First-principles data

compound & case & functional & remark & result \\
\hline
O-terminated TiN(111) with 1 ML O on the sites of the next N layer and H on 1/3 of the O atoms & trichloro(cyclopentadienyl)hafnium adsorbed, lateral cell area: 0.93 nm² & transition-state theory on rev-vdW-DF2//r2SCAN+rVV10 & not checked against measurements & Arrhenius E$_{des}$ for intact molecular desorption at 250 °C 0.70 eV; log10[k$_{des}$,mol (s⁻¹)] at 150 °C 9.4; log10[k$_{des}$,mol (s⁻¹)] at 250 °C 11.0; log10[k$_{des}$,mol (s⁻¹)] at 350 °C 12.1; log10[k$_{des}$,mol (s⁻¹)] at 450 °C 12.9 \\
clean tungsten (110) surface & tricarbonyl(2,3-dimethylbutadiene)ruthenium adsorbed, lateral cell area: 1.13 nm² & transition-state theory on r2SCAN+rVV10 & - & Arrhenius E$_{des}$ for intact molecular desorption at 250 °C 5.75 eV; base-10 logarithm of the Arrhenius A factor for non-dissociative desorption in s⁻¹ at 250 °C 21.7; log10[k$_{des}$,mol (s⁻¹)] at 150 °C -46.8; log10[k$_{des}$,mol (s⁻¹)] at 250 °C -33.7; log10[k$_{des}$,mol (s⁻¹)] at 350 °C -24.8; log10[k$_{des}$,mol (s⁻¹)] at 450 °C -18.4 \\
amorphous SiO$_2$ with 4.1 OH/nm² & MoCl5 adsorbed on a full inhibitor layer of trimethoxy(phenyl)silane (bound by SiPh(OMe)3 + H* → SiC8H11O2* + CH4O; 2.1 per nm²), less one molecule per cell,, lateral cell area: 1.45 nm² & transition-state theory on optB88-vdW//r2SCAN+rVV10 & not checked against measurements; one patch of a glass that a learned potential made; the reference layer relaxed to a lower form; the slab has a lower form; with estimated vibrations & Arrhenius E$_{des}$ for intact molecular desorption at 400 °C 1.33 eV; log10[k$_{des}$,mol (s⁻¹)] at 250 °C 4.8; log10[k$_{des}$,mol (s⁻¹)] at 400 °C 7.7; log10[k$_{des}$,mol (s⁻¹)] at 550 °C 9.5 \\
wurtzite CoO(0001) with 5.7 bridging OH per nm² (a model of cobalt's native oxide) & bis(cyclopentadienyl)ruthenium adsorbed, 1.40 nm² cell & transition-state theory on r2SCAN+rVV10 & not checked against measurements & Arrhenius E$_{des}$ for intact molecular desorption at 250 °C 0.66 eV; base-10 logarithm of the Arrhenius A factor for non-dissociative desorption in s⁻¹ at 250 °C 16.3; log10[k$_{des}$,mol (s⁻¹)] at 150 °C 8.4; log10[k$_{des}$,mol (s⁻¹)] at 250 °C 9.9; log10[k$_{des}$,mol (s⁻¹)] at 350 °C 10.9; log10[k$_{des}$,mol (s⁻¹)] at 450 °C 11.6 \\
clean ruthenium (0001) surface & bis(cyclopentadienyl)ruthenium adsorbed on a full inhibitor layer of acetic acid (bound by AcOH → C2H3O2* + ½ H2; 7.6 per nm²), less one molecule per cell,, lateral cell area: 1.57 nm² & transition-state theory on r2SCAN+rVV10 & not checked against measurements; with estimated vibrations & Arrhenius E$_{des}$ for intact molecular desorption at 250 °C 0.39 eV; base-10 logarithm of the Arrhenius A factor for non-dissociative desorption in s⁻¹ at 250 °C 16.3; log10[k$_{des}$,mol (s⁻¹)] at 150 °C 11.6; log10[k$_{des}$,mol (s⁻¹)] at 250 °C 12.5; log10[k$_{des}$,mol (s⁻¹)] at 350 °C 13.1 \\
amorphous WO$_3$ with 4.1 OH/nm² (model of the native oxide on W) & MoCl5 adsorbed on a full inhibitor layer of butylphosphonic acid (bound by BuPO3H2 + OH* → PC4H10O3* + H2O; 1.4 per nm²), lateral cell area: 1.46 nm² & transition-state theory on HSE06-D3(BJ)//r2SCAN+rVV10 & not checked against measurements; one patch of a glass that a learned potential made; with estimated vibrations & Arrhenius E$_{des}$ for intact molecular desorption at 400 °C 1.14 eV; log10[k$_{des}$,mol (s⁻¹)] at 250 °C 6.2; log10[k$_{des}$,mol (s⁻¹)] at 400 °C 8.7; log10[k$_{des}$,mol (s⁻¹)] at 550 °C 10.3 \\
a-MoO$_3$ with 4.1 OH/nm² (Mo native oxide model) & tricarbonyl(trimethylenemethane)ruthenium adsorbed on a full inhibitor layer of (dimethylamino)trimethylsilane (bound by SiMe3(NMe2) + H* → SiC3H9* + C2H7N; 2.7 per nm²), less one molecule per cell,, lateral cell area: 1.46 nm² & transition-state theory on HSE06-D3(BJ)//r2SCAN+rVV10 & not checked against measurements; a structure isn't fully relaxed; one patch of a glass that a learned potential made; with estimated vibrations & Arrhenius E$_{des}$ for intact molecular desorption at 250 °C 0.67 eV; log10[k$_{des}$,mol (s⁻¹)] at 150 °C 9.5; log10[k$_{des}$,mol (s⁻¹)] at 250 °C 11.1; log10[k$_{des}$,mol (s⁻¹)] at 350 °C 12.1 \\
4H-SiC(0001), with one H on each top Si atom & bis(ethylcyclopentadienyl)ruthenium adsorbed, 0.98 nm² cell & transition-state theory on HSE06-D3(BJ)//r2SCAN+rVV10 & not checked against measurements; crowded by its periodic images; on the hexagonally stacked one of this polytype's two terraces & Arrhenius E$_{des}$ for intact molecular desorption at 250 °C 0.72 eV; log10[k$_{des}$,mol (s⁻¹)] at 150 °C 8.2; log10[k$_{des}$,mol (s⁻¹)] at 250 °C 9.8; log10[k$_{des}$,mol (s⁻¹)] at 350 °C 10.9; log10[k$_{des}$,mol (s⁻¹)] at 450 °C 11.7 \\
amorphous HfO2 with 6.7 OH per nm² & dichlorobis(cyclopentadienyl)hafnium adsorbed on a full inhibitor layer of bis(dimethylamino)dimethylsilane (bound by SiMe2(NMe2)2 + H* → SiC4H12N* + C2H7N; 1.7 per nm²), less one molecule per cell,, 1.19 nm² cell & transition-state theory on HSE06-D3(BJ)//r2SCAN+rVV10 & not checked against measurements; one patch of a glass that a learned potential made; with estimated vibrations & Arrhenius E$_{des}$ for intact molecular desorption at 250 °C 1.50 eV; log10[k$_{des}$,mol (s⁻¹)] at 150 °C -0.2; log10[k$_{des}$,mol (s⁻¹)] at 250 °C 3.2; log10[k$_{des}$,mol (s⁻¹)] at 350 °C 5.5 \\
amorphous Al2O3 with 7.2 OH per nm² & bis(tert-butylimido)bis(dimethylamido)molybdenum adsorbed on a full inhibitor layer of (dimethylamino)trimethylsilane (bound by SiMe3(NMe2) + H* → SiC3H9* + C2H7N; 2.7 per nm²), less one molecule per cell,, 1.11 nm² cell & transition-state theory on ωB97M-V//r2SCAN+rVV10 & not checked against measurements; crowded by its periodic images; one patch of a glass that a learned potential made; the slab has a lower form; with estimated vibrations & Arrhenius E$_{des}$ for intact molecular desorption at 250 °C 1.15 eV; log10[k$_{des}$,mol (s⁻¹)] at 150 °C 5.9; log10[k$_{des}$,mol (s⁻¹)] at 250 °C 8.6; log10[k$_{des}$,mol (s⁻¹)] at 350 °C 10.4 \\
clean molybdenum (110) surface & Mo(CO)6 adsorbed on a full inhibitor layer of trimethoxy(phenyl)silane (bound by SiPh(OMe)3 → SiC9H13O3* + ½ H2; 1.3 per nm²), lateral cell area: 1.54 nm² & transition-state theory on optB88-vdW//r2SCAN+rVV10 & not checked against measurements; with estimated vibrations & Arrhenius E$_{des}$ for intact molecular desorption at 250 °C 0.97 eV; log10[k$_{des}$,mol (s⁻¹)] at 150 °C 9.0; log10[k$_{des}$,mol (s⁻¹)] at 250 °C 11.2; log10[k$_{des}$,mol (s⁻¹)] at 350 °C 12.7 \\
clean p(2×2)-reconstructed Si(100) surface with asymmetric dimers & GeH4 adsorbed, lateral cell area: 1.18 nm² & transition-state theory on r2SCAN+rVV10 & - & Arrhenius E$_{des}$ for intact molecular desorption at 250 °C 0.39 eV; base-10 logarithm of the Arrhenius A factor for non-dissociative desorption in s⁻¹ at 250 °C 14.8; log10[k$_{des}$,mol (s⁻¹)] at 150 °C 10.1; log10[k$_{des}$,mol (s⁻¹)] at 250 °C 11.0; log10[k$_{des}$,mol (s⁻¹)] at 350 °C 11.6; log10[k$_{des}$,mol (s⁻¹)] at 450 °C 12.0 \\
clean copper (111) surface & (cyclopentadienyl)tris(dimethylamido)hafnium adsorbed on a full inhibitor layer of trichloro(propyl)silane (bound by Si(nPr)Cl3 → SiC3H7Cl2* + Cl*; 2.0 per nm²), less one molecule per cell,, lateral cell area: 1.48 nm² & transition-state theory on optB88-vdW//r2SCAN+rVV10 & not checked against measurements; the inhibitors move aside, over an unknown barrier; with estimated vibrations & Arrhenius E$_{des}$ for intact molecular desorption at 250 °C 1.57 eV; log10[k$_{des}$,mol (s⁻¹)] at 150 °C 0.4; log10[k$_{des}$,mol (s⁻¹)] at 250 °C 4.0; log10[k$_{des}$,mol (s⁻¹)] at 350 °C 6.4 \\
amorphous Si$_3$N$_4$, surface groups: 4.3 NH$_2$/nm² + 4.3 NH/nm² & Mo(CO)6 adsorbed on a full inhibitor layer of acetylacetone (enol) (bound by Hacac + NH2* → C5H7O2* + NH3; 3.4 per nm²), less one molecule per cell,, lateral cell area: 1.16 nm² & transition-state theory on optB88-vdW//r2SCAN+rVV10 & not checked against measurements; one patch of a glass that a learned potential made; the slab has a lower form; with estimated vibrations & Arrhenius E$_{des}$ for intact molecular desorption at 250 °C 0.77 eV; log10[k$_{des}$,mol (s⁻¹)] at 150 °C 7.2; log10[k$_{des}$,mol (s⁻¹)] at 250 °C 9.0; log10[k$_{des}$,mol (s⁻¹)] at 350 °C 10.2 \\
amorphous Ta$_2$O$_5$ with 4.7 OH/nm² & tricarbonyl(cycloheptatriene)molybdenum adsorbed, lateral cell area: 1.27 nm² & transition-state theory on HSE06-D3(BJ)//r2SCAN+rVV10 & not checked against measurements; one patch of a glass that a learned potential made; the slab has a lower form & Arrhenius E$_{des}$ for intact molecular desorption at 250 °C 1.51 eV; log10[k$_{des}$,mol (s⁻¹)] at 150 °C 0.8; log10[k$_{des}$,mol (s⁻¹)] at 250 °C 4.2; log10[k$_{des}$,mol (s⁻¹)] at 350 °C 6.5; log10[k$_{des}$,mol (s⁻¹)] at 450 °C 8.2 \\
amorphous TiO$_2$ with 4.1 OH/nm² & MoCl5 adsorbed on a full inhibitor layer of butylphosphonic acid (bound by BuPO3H2 + OH* → PC4H10O3* + H2O; 3.4 per nm²), lateral cell area: 1.46 nm² & transition-state theory on rev-vdW-DF2//r2SCAN+rVV10 & not checked against measurements; one patch of a glass that a learned potential made; with estimated vibrations & Arrhenius E$_{des}$ for intact molecular desorption at 400 °C 0.54 eV; log10[k$_{des}$,mol (s⁻¹)] at 250 °C 11.3; log10[k$_{des}$,mol (s⁻¹)] at 400 °C 12.5; log10[k$_{des}$,mol (s⁻¹)] at 550 °C 13.2 \\
hydroxylated monoclinic ZrO$_2$ ($\bar{1}$11) surface with a bridging OH density of 4.5 nm⁻² & pyridine adsorbed, lateral cell area: 1.33 nm² & transition-state theory on rev-vdW-DF2//r2SCAN+rVV10 & not checked against measurements; includes a rearrangement of the surface & Arrhenius E$_{des}$ for intact molecular desorption at 250 °C 1.00 eV; log10[k$_{des}$,mol (s⁻¹)] at 150 °C 5.1; log10[k$_{des}$,mol (s⁻¹)] at 250 °C 7.4; log10[k$_{des}$,mol (s⁻¹)] at 350 °C 8.9; log10[k$_{des}$,mol (s⁻¹)] at 450 °C 10.0 \\
amorphous Si$_2$N$_2$O with surface coverages of 1.7 nm⁻² for NH$_2$, 3.4 nm⁻² for OH and 3.4 nm⁻² for NH & Si3H8 adsorbed, lateral cell area: 1.18 nm² & transition-state theory on HSE06-D3(BJ)//r2SCAN+rVV10 & not checked against measurements; one patch of a glass that a learned potential made; the slab has a lower form & Arrhenius E$_{des}$ for intact molecular desorption at 250 °C 0.62 eV; log10[k$_{des}$,mol (s⁻¹)] at 150 °C 9.9; log10[k$_{des}$,mol (s⁻¹)] at 250 °C 11.3; log10[k$_{des}$,mol (s⁻¹)] at 350 °C 12.3; log10[k$_{des}$,mol (s⁻¹)] at 450 °C 12.9 \\
bare TiSi$_2$ (C54) (001) & tetrakis(dimethylamido)hafnium adsorbed on a full inhibitor layer of butanal (bound by butanal → C4H7O* + H*; 3.8 per nm²), less one molecule per cell,, lateral cell area: 1.57 nm² & transition-state theory on r2SCAN+rVV10 & not checked against measurements; the inhibitors move aside, over an unknown barrier; the slab has a lower form; with estimated vibrations & Arrhenius E$_{des}$ for intact molecular desorption at 250 °C 1.02 eV; base-10 logarithm of the Arrhenius A factor for non-dissociative desorption in s⁻¹ at 250 °C 19.1; log10[k$_{des}$,mol (s⁻¹)] at 150 °C 7.0; log10[k$_{des}$,mol (s⁻¹)] at 250 °C 9.3; log10[k$_{des}$,mol (s⁻¹)] at 350 °C 10.9 \\